[B3LYP-D4/C-PCM with no outer waters] aqueous [WF(OH)4(H2O)]⁻, octahedral, triplet: tungsten–fluorine bond length = 2.068 Å, shortest W–OH bond length = 1.953 Å, d_max(W–OH) = 2.070 Å, W–OH2 bond length = 2.318 Å